First-principles data

PBEsol+D3(BJ) gives Be6S5O [P31m] (-0.8% biaxial strain in the (0001) plane) an energy relative to the unstrained cell of 1.377 meV/atom and a mean in-plane stress, positive in tension of -2.261 GPa.
PET-OMat-S (machine-learned potential) gives PdRh3Co6 [Amm2, #38] a formation energy of 0.06 eV/atom.
HSE gives Rb2SnZn2Te4 [C2/m, #12] a density of 4.934 g/cm³, a mean distance to the nearest neighbour of 2.949 Å, a lattice constant a of 16.95 Å, a lattice constant b of 4.502 Å, a lattice constant c of 8.717 Å and a β of the conventional cell of 109.6 °.
SevenNet-l3i5 (machine-learned potential) gives MgLi2SnTe4 [I-4] a formation energy of -0.68 eV/atom.
N12 predicts that Pt3ZnGa2 [P4/mmm, #123] has a density of states within about 0.2 eV of the Fermi level of 0.299 states/eV per atom.
HSE gives LuTaN2O [Pmc2_1, #26] (in the unit cell of LaTaN2O) a mean distance to the nearest neighbour of 2.040 Å and a mean distance from the Lu site to its 6 nearest neighbours of 2.472 Å.
MACE-MPA-0 (machine-learned potential) gives Ba5Sb2OS [P4/mmm, #123] (remark: without LO-TO splitting) a highest zone-center phonon of 243 cm-1.
GGA-PBEsol predicts that DyTi2Co2 [I4/mmm, #139] (-1.5% strain applied along the [100] axis) (remark: doubtful) has a lattice constant c of 9.808 Å, a shortest distance from Co to its first shell of neighbours of 2.259 Å, a longest distance from Co to its first shell of neighbours of 2.424 Å and a mean transverse strain of 0.510 %.
r²SCAN predicts that CuScS2 [I-42d, #122] (under +1.12% shear between [001] and [110]) has an energy relative to the unstrained cell of 0.172 meV/atom and a shear stress of 0.234 GPa.
LAK gives TaW2Nb [F-43m] (on the lattice of TaW2Mo) (remark: doubtful) a mean Fermi velocity of 6.552 10⁵ m/s.
r2SCAN+D3(BJ)-ATM predicts that Pt2CuGa [Fmmm, #69] has a density of states within about 0.4 eV of the Fermi level of 0.236 states/eV per atom.
DFT-LDA predicts that La3YO4Br2I2 [I4mm, #107] has a formation energy of -3.27 eV/atom.
HSE predicts that B4P2AsSb [R3m, #160] (at p = 6 GPa) has a calculated smallest direct gap of 2.534 eV.
PET-OMat-S+D3(BJ) (machine-learned potential) predicts that Rb2ZrCl4Br2 [I4/m, #87] has a lowest optical phonon at the zone centre (negative if imaginary) of 33.97 cm⁻¹.
r2SCAN+rVV10 gives BeAg2GeSe4 [I-4, #82] a hole mass (harmonic mean over directions) of 0.341 m_e.
GGA-PBEsol gives beta-Zn2P2O7 [C2/m] a lowest optical phonon at the zone centre (negative if imaginary) of 73.51 cm⁻¹.
PET-OMat-S (machine-learned potential) predicts that MgNiP [P4/nmm, #129] has a shear modulus (Hill average) of 50.52 GPa, a Young's modulus (Hill average) of 130.8 GPa, an elastic constant C11 of 166.0 GPa, an elastic constant C12 of 62.64 GPa, an elastic constant C13 of 80.28 GPa and an elastic constant C33 of 180.2 GPa.
HSEsol gives Ni2Si3 [P6_3/mmc, #194] a density of states within about 0.2 eV of the Fermi level of 0.212 states/eV per atom.
LAK gives TiPtNi2 [P4/mmm, #123] a formation energy of -0.61 eV/atom.
r²SCAN gives HfCuZn2 [F-43m, #216] a density of states within about 0.2 eV of the Fermi level of 0.304 states/eV per atom, a mean Fermi velocity of 7.681 10⁵ m/s, a Drude plasma energy (mean over directions) of 5.747 eV and a resistivity times mean free path, ρλ (mean over directions) of 11.81 10⁻¹⁶ Ω m².
GGA-PBEsol predicts that W2Ru5Cu [Amm2, #38] has a lowest optical phonon at the zone centre (negative if imaginary) of 99.99 cm⁻¹, an electron-phonon coupling constant λ of 0.313 and an electrons' mean free path at 300 K of 5.410 nm.
HSE gives WGe2 [I4/mmm, #139] (+1.5% strain applied along the [100] axis) a calculated band gap of 0.00 eV.
r2SCAN+D4 gives La2TlTe [Cmcm, #63] a density of states within about 0.2 eV of the Fermi level of 0.653 states/eV per atom.
HSE gives ScInN2 [R3m] (+1.5% uniaxial strain along [0001]) a calculated band gap of 2.17 eV.
revTPSS gives Sr2AgGa [Fm-3m, #225] a density of states within about 0.2 eV of the Fermi level of 0.791 states/eV per atom and a mean Fermi velocity of 4.326 10⁵ m/s.
WC gives ScGe [Cmcm, #63] (under +3% shear between [001] and [100]) a density of states within about 0.2 eV of the Fermi level of 0.519 states/eV per atom and a mean Fermi velocity of 4.344 10⁵ m/s.
GGA-PBEsol predicts that SnGe4 [R3m, #160] (+1.6% strain along [0001], no Poisson relaxation) (remark: without LO-TO splitting) has a highest zone-center phonon of 266 cm-1.
HSE gives Nb2CSb MAX phase [P6_3/mmc, #194] a volume of 15.7 Å³/atom.
r²SCAN gives Ba3OSe2 [P-3m1, #164] a volume of 30.7 Å³/atom.
DFT-LDA predicts that BaAu2SnSe4 [I222, #23] (remark: doubtful: it includes the strain energy of another functional's geometry) has a formation energy of -0.64 eV/atom.
r²SCAN gives Pb2ZrHfO6 [R3m, #160] a volume of 14.6 Å³/atom.
HSE predicts that Nb4AsP3 [C2, #5] (under biaxial strain of -0.75% in the (001) plane) has a calculated band gap of 0.00 eV.